Simulation summary

r²SCAN+rVV10 predicts that an O atom (in H3OSi; bonded to H and Si; accepting an H bond from O, donating an H bond to O) of the adsorbed product of the step O-SiH2I* + H2O → O-SiH2(OH)* + HI (earlier: SiH2I2 binds at O-H and loses I as HI) on a-SiO$_2$ functionalized with OH at 4.1 groups/nm² (θ = 0.69 nm⁻²) (remark: one small patch, and a learned potential made the glass; the surface is metastable, as it has a lower form; the product may have lower forms) has a bond length d(O-H) of 0.98 Å, a bond length d(O-Si) of 1.64 Å, a H···acceptor distance of the hydrogen bond accepted from O of 1.76 Å, a H···acceptor distance of the hydrogen bond donated to O of 1.78 Å and a z − z(top heavy atom of the adsorbate-free surface) of 0.6 Å.